Computed values

Calculations on an O atom (of a hydroxyl; neighbours Zn at 1.90 Å (which has 4 O), Zn at 1.95 Å (4 O), Zn at 2.03 Å (5 O); H at 1.032 Å; 1.03 Å from the defect) at interstitial H (charge +1; as a hydroxyl; nearest metals Zn at 2.3 Å, Zn at 2.4 Å, Zn at 2.5 Å, Ga at 2.6 Å and In at 2.9 Å) in amorphous InGaZnO4 (cooled at 3 K/ps) (1 eV broadening, energy scale calibrated to ZnO's measured peak) with LAK with a full core hole on r2SCAN geometries (remark: such values missed their lab check; a learned potential made the glass; includes a lasting rearrangement of the glass) yield an E_onset (O K-edge, σ = 0.25 Mb) of 533.58 eV, an O K-edge XAS centroid (528–548 eV) of 540.02 eV, a photon energy of the 1st of 4 absorption maxima at the oxygen K edge of 538.1 eV, an E_peak (O K-edge XAS, 2nd of 4 peaks) of 540.2 eV, an O K-edge absorption peak energy (3rd of 4 peaks) of 541.6 eV and a position of the 4th of 4 absorption peaks at the O K edge of 545.8 eV. Calculations on an O atom (of a hydroxyl; neighbours Ga at 1.95 Å (which has 5 O), Ga at 2.03 Å (6 O), In at 2.32 Å (5 O); H at 0.994 Å; 0.99 Å from the defect) at interstitial H (charge +1; as a hydroxyl; nearest metals Ga at 2.5 Å, Ga at 2.6 Å, Ga at 2.6 Å, In at 2.8 Å and In at 2.9 Å) in In-Ga-O in the amorphous phase (In:Ga at. ratio 2:1) (1 eV broadening, energy scale calibrated to ZnO's measured peak) with r2SCAN with half a core hole (remark: such values missed their lab check; a learned potential made the glass) yield an E_onset (O K-edge, σ = 0.25 Mb) of 534.42 eV, an O K-edge XAS centroid (528–548 eV) of 540.67 eV, a photon energy of the 1st of 3 absorption maxima at the oxygen K edge of 536.5 eV, an E_peak (O K-edge XAS, 2nd of 3 peaks) of 540.3 eV and an O K-edge absorption peak energy (3rd of 3 peaks) of 542.0 eV.